{"formula": "GeSb2Te4", "sg": "R3m", "case": "Mg substituting for Ge, 25% Mg", "xc": "PBE0", "calculated widest gap near the Fermi level [eV]": 0.867, "calculated gap between filled and empty levels [eV]": 0.867}
{"formula": "(110) lutetium digermanate surface", "sg": "C2/m, No. 12", "case": "d_slab = 5.4 Å", "xc": "r2SCAN+D3(BJ)", "calculated band gap [eV]": 3.9}
{"formula": "(0001) cobalt sesquiselenide surface", "sg": "R-3c, No. 167", "case": "d_slab = 5.2 Å", "xc": "PBEsol", "surface energy [J/m²]": 0.8}
{"formula": "LaPdGe2Si", "case": "(100) film, about 11 Å thick (on the ordered crystal's own axes), with Pr for the outermost La", "xc": "PBEsol", "work function [eV]": 4.1}
{"formula": "Mg2VBr6", "sg": "C2/m, No. 12", "case": "2D slab, 2 layers thick", "xc": "rev-vdW-DF2", "electron affinity [eV]": 3.5}
{"formula": "vanadium(IV) oxide(R)", "case": "(110) surface plane, d_slab = 6.4 Å", "xc": "HSE06", "ionization potential [eV]": 7.1}
{"formula": "NbMo3S7Se", "sg": "Cm", "case": "neutral Mo vacancy (next to 6 S), 24-atom cell, from the pure elements", "xc": "rVV10", "remark": "doubtful: the cell, or its vacuum, may be too small for this result", "formation energy [eV]": 4.6}
{"formula": "ZnSbTe2Cl", "sg": "C2/m, No. 12", "xc": "HISS", "mean electron effective mass [electron masses]": 0.26}